DFT results

CaZn(SCN)4 (C2); DD-r2SCANH with spin-orbit coupling; calculated band gap: 6.0 eV
TaCdAgS₄ (I222); r2SCAN meta-GGA; ion-clamped dielectric constant (r²SCAN): 5.32
Pd2Hg (Pnma); DFT (PBEsol); electron-phonon resistivity at 300 K: 5 μΩ·cm
BiOHS (P2₁); r2SCAN+D4; formation energy: -0.8 eV per atom
Zn₄HgNa (P-6m2); r2SCAN meta-GGA; density: 7.38 g cm⁻³; energy above the lowest-energy combination of other phases: 101 meV atom⁻¹; cohesive energy Ec: 1.28 eV per atom; electronic density of states at the Fermi level N(EF): 0.26 per eV per atom
CuSi₂P₃ (Imm2); r2SCAN meta-GGA; energy above the lowest-energy combination of other phases: -95 meV atom⁻¹; electronic density of states at the Fermi level N(EF): 0.05 per eV per atom
La₂Br (P-3m1); r2SCAN+rVV10; magnetic moment per atom: 0.2 Bohr magnetons per atom
Ti₂HfN₃ (Immm); linear response in PBEsol; electron-phonon interaction constant λ: 0.69
SrCaTe₂O₆ (P2₁/c); r2SCAN meta-GGA; formation energy: -2.1 eV per atom
Zr3Pb (Cmcm); DFT (PBEsol); electron-phonon resistivity at 300 K: 59 μΩ·cm
InCdLiS₂ (R3m); DFT (PBEsol) (remark: without LO-TO splitting); highest-frequency Γ mode without LO–TO splitting: 297 cm-1
ThRu2SiC (Cmcm); DFT (PBEsol); PBEsol (∂P/∂T)_V at 300 K: 3.56 MPa/K; absolute value of the temperature derivative of pressure at constant volume and 300 K, calculated with PBEsol: 3.56 MPa/K